{"compound": "Th3Y", "space_group": "No. 221", "method": "r2SCAN meta-GGA", "density of states within about 0.2 eV of the Fermi level [states/eV per atom]": 1.375}
{"compound": "HfPtSi2", "space_group": "No. 26", "system": "(010) slab, 6.8 Å film", "method": "DFT (PBEsol)", "density of states within about 0.2 eV of the Fermi level [states/eV per atom]": 0.676}
{"compound": "CoFe", "space_group": "No. 65", "system": "(100) slab, 8.3 Å film", "method": "DFT (PBEsol)", "density of states within about 0.2 eV of the Fermi level [states/eV per atom]": 1.030, "spin polarisation near the Fermi level [%]": -70.15, "largest spin moment on one atom [μB]": 2.900}
{"compound": "MoGeSi", "space_group": "I4mm", "system": "(100) surface, 6.6 Å film", "method": "DFT (PBE)", "density of states within about 0.2 eV of the Fermi level [states/eV per atom]": 0.793}